Sn4La5 [Cmce, No. 64]
functional: r2SCAN meta-GGA
energy of formation: -0.9 eV per atom

monoclinic VLaO4
functional: HSE06+D3
energy of formation: -3.1 eV per atom

Mn9Cu6O20 [C2/m, No. 12]
functional: r2SCAN+U
energy of formation: -1.6 eV per atom

NiAs-type BeTe [P63/mmc, No. 194]
functional: r2SCAN meta-GGA
energy of formation: 0.1 eV per atom

bixbyite In2O3 [Ia-3, No. 206]
functional: r2SCAN+rVV10
energy of formation: -1.9 eV per atom
observed: formation enthalpy = -930.9 kJ/mol (298 K)

Fe5B3 [I4/mcm]
functional: r2SCAN meta-GGA
energy of formation: -0.2 eV per atom

Sr2N [R-3m]
functional: optB86b-vdW
energy of formation: -0.7 eV per atom

NbIBr2Cl [Immm, No. 71]
functional: r2SCAN+rVV10
energy of formation: -1.1 eV per atom

LuAl3C3 [P63/mmc]
functional: r2SCAN meta-GGA
energy of formation: -0.5 eV per atom

TaCrO4 [P2/c, No. 13]
functional: r2SCAN+U
energy of formation: -2.9 eV per atom

TiPb3O5 [Pmm2, No. 25]
functional: r2SCAN+rVV10
energy of formation: -2.0 eV per atom

Ca2Rh2Al [C2/c]
functional: r2SCAN meta-GGA
energy of formation: -0.7 eV per atom

YMoO3 [Pnma]
functional: r2SCAN+U+rVV10
energy of formation: -3.0 eV per atom

GaAg2BSe4 [I-4, No. 82]
functional: HSE06 hybrid DFT
energy of formation: -0.4 eV per atom

LiH2PO3 [Pna21]
functional: r2SCAN meta-GGA
energy of formation: -1.8 eV per atom

antifluorite Li2Te [Fm-3m, No. 225]
functional: r2SCAN meta-GGA
energy of formation: -1.2 eV per atom
observed: formation enthalpy = -355.64 kJ/mol (298.15 K)

AgInSnSe4 [I-4]
functional: r2SCAN+rVV10
energy of formation: -0.5 eV per atom

InMg2Ge2 [P4/mbm, No. 127]
functional: r2SCAN meta-GGA
energy of formation: 0.0 eV per atom

zinc-blende TlP
functional: r2SCAN meta-GGA
energy of formation: 0.1 eV per atom

Ni6Ta7 [R-3m, No. 166]
functional: r2SCAN meta-GGA
energy of formation: -0.3 eV per atom

HgLa2S4 [C2/m, No. 12]
functional: r2SCAN meta-GGA
energy of formation: -1.9 eV per atom

In4Hg3S [Cmmm, No. 65]
functional: r2SCAN+rVV10
energy of formation: -0.2 eV per atom

Ga5AgS8 [P-42m, No. 111]
functional: r2SCAN meta-GGA
energy of formation: -0.8 eV per atom

Cs2RbTe3 [C2/m]
functional: HSEsol
energy of formation: -0.9 eV per atom

Ga2Ta [I41/amd, No. 141]
functional: r2SCAN meta-GGA
energy of formation: -0.2 eV per atom

stannite ZnCu2SiTe4
functional: r2SCAN meta-GGA
energy of formation: -0.2 eV per atom

antiperovskite Ba3SnO [Pm-3m]
functional: r2SCAN meta-GGA
energy of formation: -1.6 eV per atom

Al2BiS4 [P4/nnc, No. 126]
functional: HSE06+D3
energy of formation: -1.0 eV per atom

RuZr6O [P-1, No. 2], no spin
functional: r2SCAN meta-GGA
energy of formation: -0.9 eV per atom

SnTe [Pnma, No. 62]
functional: optB86b-vdW
energy of formation: -0.3 eV per atom
observed: SnTe (cubic, Fm-3m): formation enthalpy = -61.1 kJ/mol

Mg2CdZnS4 [I-42m]
functional: r2SCAN meta-GGA
energy of formation: -1.3 eV per atom

ZnGdSi3 [Cmmm, No. 65]
functional: r2SCAN+rVV10
energy of formation: -0.2 eV per atom